DFT results

Task: estimate the r2SCAN+rVV10 result for a freestanding HfO$_{2}$ membrane with (110) faces and 8 cation layers, derived from the monoclinic P21/c polymorph (1 substitutional (NH)_O per 38 Å² of each surface) (remark: not checked against measurements; sensitive to the arrangement of H).
Answer: magnitude of the vacuum potential step across the slab 0.00 eV and ΔIP vs. bare film (bulk VBM reference, mean of both surfaces) -0.28 eV

Q: What does HSE06 on r2SCAN+rVV10 geometries give for an unsupported 6-cation-layer Hf$_{0.5}$Zr$_{0.5}$O$_{2}$ (100) slab cleaved from the antipolar Pbca phase (indexed using lattice parameters 10.0, 5.2 and 5.1 Å, alternating planes of hafnium and zirconium, uptake of 4 H$_{2}$O per 27 Å² cell on each face) (remark: not checked against measurements; some molecules are loosely bound and turn easily; sensitive to the arrangement of H)?
A: The magnitude of the vacuum potential step across the slab is 0.01 eV and the ΔIP vs. bare film (bulk VBM reference, mean of both surfaces) is 0.19 eV.